formula & case & functional & remark & smallest Al-Al separation within the cluster [Å] & min. distance to a surface oxygen atom [Å] & total Bader charge of the cluster [e] & m$_{s}$ of the cluster (Hirshfeld, net) [μ_B] & adhesion energy relative to the free cluster frozen in its supported geometry (positive = bound) [eV] \\
\hline
a 6-atom Al cluster on bare RuO2(110) & lowest heaped or upright form & PBEsol & the slab's magnetism may be an artefact & 2.51 & 1.76 & 7.95 & 0.0 & 16.86 \\